Simulation summary

Within HSE06 on r2SCAN geometries, an In atom (neighbours O at 2.05, 2.08 and 2.11 Å; H at 2.17 Å; nearest metal Zn at 2.68 Å; 1.96 Å from the defect) with the most spin in its sphere at an O vacancy holding one H (charge 0; as H on metal; the missing O was bonded to 2 In, 1 Ga and 1 Zn; nearest metals Ga at 1.8 Å, In at 2.0 Å, In at 2.5 Å, Zn at 2.6 Å and In at 3.2 Å) in amorphous InGaZnO4 of low density (5.53 g/cm³) (remark: not checked against measurements; a learned potential made the glass; this method's Ga and In couplings were 30 to 70% too small in two measured radicals; the isotropic part lacks core polarization; this form is never the stable one in HSE06) is found to have an isotropic hyperfine interaction with the indium-115 nucleus of 4448 MHz, a principal ¹¹⁵In hyperfine coupling constant of least magnitude of 4342 MHz, a principal value of A(¹¹⁵In) with the second-largest magnitude of 4347 MHz and a ¹¹⁵In HFCC (largest-magnitude principal component) of 4656 MHz.